DFT results

Within DFT (r2SCAN), MgO4Se (I-4) (+0.75% biaxial strain in the (001) plane) is found to have a (001) out-of-plane strain of -0.855 %.

Within PET-OMat-S (machine-learned potential), Ge2MgPb2S5 (R3m) is found to have a lowest optical phonon frequency at Γ (imaginary shown as negative) of -60.60 cm⁻¹.

Within DFT (r2SCAN), AuCNS (Pnnm) is found to have an orientationally averaged electronic relative permittivity εr,∞ of 5.133 and a polarization-averaged long-wavelength refractive index of 2.266.

Within PET-OMat-S (machine-learned potential), PdPt5Si3 (Amm2) is found to have an average volume per atom of 14.8 Å³ per atom.

Within DFT (PBEsol), Sc4TiO8 (C2/m) is found to have a lowest optical phonon frequency at Γ (imaginary shown as negative) of -191.2 cm⁻¹, an orientationally averaged electronic relative permittivity εr,∞ of 4.863 and a polarization-averaged long-wavelength refractive index of 2.205.

Within DFT (r2SCAN), O6P2Ra (P-31m) (remark: without LO-TO splitting) is found to have an ω_max(Γ) of 911 cm⁻¹.

Within DFT (PBEsol), CSiTaV (P-3m1) is found to have a lowest optical phonon frequency at Γ (imaginary shown as negative) of 109.3 cm⁻¹, a ρph(300 K) in the ab plane of 22.01 μΩ-cm, a ρc (phonon-limited, 300 K) of 31.68 μΩ-cm, an electron-phonon coupling constant λ of 0.507 and an electron MFP at 300 K of 6.033 nm.

Al2BRh6 (Fm-3m) was studied in DFT (PBEsol), where its compression modulus equals 240 GPa.

Pt3SSeTe4 (R3) was studied in HSE06+D3(BJ), where its formation energy from the elements equals -0.47 eV atom⁻¹.

GaAl2Bi3 (Pmn21) was studied in DFT (PBEsol), where its formation energy from the elements equals 0.09 eV atom⁻¹.

Within LDA (VWN), CoTi5 (P4/mmm) is found to have a magnetic moment of 0.00 μB/atom.

Within SevenNet-l3i5 (machine-learned potential), In2Ga3Sb5 (I-4m2) (remark: without LO-TO splitting) is found to have an ω_max(Γ) of 176 cm⁻¹.

C4Mo2SiV (P3m1) was studied in DFT (r2SCAN), where its formation energy from the elements equals 0.18 eV atom⁻¹.

BaMg2O3 (Immm) was studied in DFT (PBEsol), where its compression modulus equals 115 GPa.

Within DFT (PBEsol), O6SrTa2 (C2/m) is found to have an orientationally averaged electronic relative permittivity εr,∞ of 3.894 and a polarization-averaged long-wavelength refractive index of 1.973.

Within TASK, Li2O4PbZn (I-42m) is found to have an electron effective mass m* of 0.41 m0.

Within rigid-ion Morse (force field), BaMgO2 (P4/nmm) is found to have a lowest optical phonon frequency at Γ (imaginary shown as negative) of 63.02 cm⁻¹.

Within vdW-DF3-opt2, Cu3Ge (Pm-3m) is found to have a density of states within about 0.2 eV of the Fermi energy of 0.325 states/eV per atom and a Fermi-surface average of vF of 9.701 10⁵ m/s.

GaIn3S4Te2 (P1) was studied in hybrid DFT (HSE06), where its Hill-averaged shear modulus GH equals 12.43 GPa, its E_VRH equals 31.09 GPa, its frequency of the highest optical mode at Γ in the computed cell equals 383.1 cm⁻¹, its ΔH_mix relative to Ga2S2Te (Cc) and In2S2Te (Cc) equals 3.078 meV atom⁻¹, its VRH Poisson's ratio equals 0.251 and its aggregate compressional wave velocity VP equals 2.926 km s⁻¹.

Within hybrid DFT (HSE06), Na2BaPtO4 (I-4m2) is found to have a formation energy from the elements of -1.36 eV atom⁻¹.

Within DFT (PBEsol), chalcopyrite AlLiTe2 (remark: without LO-TO splitting) is found to have an ω_max(Γ) of 336 cm⁻¹.

Within evGW@r2SCAN, InGaAl2N4 (C2/m) (at 5 GPa) is found to have a theoretical Eg of 3.83 eV.

AgGa4InS2Se4Te2 (P2) was studied in optB88-vdW, where its ΔH_mix relative to AgInGa4S4Se4 (P-42m) and AgInGa4Te4Se4 (P-42m) equals -1.002 meV atom⁻¹.

Within DFT (r2SCAN), AlBiO3 (P4mm) (at 5 GPa) is found to have a theoretical direct gap Eg,dir of 3.053 eV.